1. Ag1 Cu4 Dy1 in #216: HISS calculated band gap Eg 0.0 eV
2. Au1 Cu3 S2 in #155, +4.5% uniaxial strain along [0001], other dimensions held: DFT (r2SCAN) calculated band gap Eg 1.4 eV
3. Mo1 Re2 Te6 in #12, at 8 GPa: hybrid DFT (HSE06) calculated band gap Eg 0.0 eV
4. Au2 Ge1 O4 Sr1 in #23: hybrid DFT (HSE06) calculated band gap Eg 1.5 eV